compound, symmetry, system, theory, remark, result
"SiH3Cl* → SiH2Cl* + H* step on Ni-terminated δ-Ni2Si(100), indexed with b < a < c, at an Si precoverage of 13.4 nm⁻²", -, periodic surface cell of 1.05 square nanometres, optB88-vdW//rev-vdW-DF2, the same calculation in rev-vdW-DF2 missed its lab check on clean surfaces' barriers; the surface itself rearranges, activation barrier from the adsorbed reactant 0.67 eV; reverse activation barrier from the separately adsorbed products 1.87 eV; energy of the transition state relative to the gas-phase reactant 0.21 eV
HfSiO4 (hafnium orthosilicate), "I4_1/amd, no. 141", "point defect Zn_{Hf}, total magnetic moment 0 μB for q = 0 and 1 μB for q = -1, metastable configuration at q = -1", DFT-HSE06, a lower electronic state was found; one charge is never the lowest (negative U); such energies were too low in their lab check, vertical emission energy if radiative (electron capture at charge 0) 1.04 eV; vertical photoionization energy (hole release from charge 0) 6.21 eV